According to r2SCAN+D3(BJ), ZrTaSn2Se8 (space group P2/m) has a formation enthalpy of -0.80 eV atom⁻¹.
At the r2SCAN meta-GGA level, the (11-20) face of La2AsBi (space group R-3m) (8.9 Å thick film) shows an electron affinity (EA) of 3.32 eV.
According to PBEsol+DMFT, D019 WCo3 (space group P63/mmc) has a largest long-lived d-shell local moment in the paramagnetic state of 0.232 μB and a maximum instantaneous local moment of a d shell of 1.463 μB.
According to r2SCAN meta-GGA, a (010) film of Ga2PAs (about 14 Å thick ({11-20} on the underlying hexagonal axes)) has an electron affinity (EA) of 4.32 eV.